compound	space group	functional	absorption of a small sphere in water (400 to 700 nm) [μm²/μm³]	absorption of a small sphere in water (700 to 1350 nm) [μm²/μm³]
tetragonal LaAuSb2	#139	r²SCAN+rVV10	11	5.2
tetragonal Mg4Pt15Al	#123	r²SCAN	13	4.3
hexagonal LuAgSn	#189	r²SCAN	11	3.7
cubic CaLaB12	#225	r²SCAN	7.1	20
trigonal Cs3Ag2CaCl9	#164	r²SCAN+rVV10	7.3	22
monoclinic Ca2Ir2Ga3	#12	r²SCAN	20	6.3
orthorhombic Y3Ru2Zn3	#63	r²SCAN	16	4.9
rhombohedral Ti3WC4	#166	r²SCAN	10	7.9
Ba2AgZn3Al4	P-4m2	r²SCAN	17	6.6
orthorhombic Tm2Ni3B6	#65	r²SCAN	18	4.5
tetragonal BaCa5Mg4	#123	r²SCAN	40	7.2
tetragonal Ba2Au3Al4Sn	#115	r²SCAN	19	5.8
rhombohedral MgIr4Ga3	#166	r²SCAN	15	7.3
orthorhombic TiNi2B4	#71	r²SCAN	15	3.9
tetragonal BaNiPtIn2	#129	r²SCAN	27	5.6
Ba2Cu6GaAl	R-3m	r²SCAN	27	4.4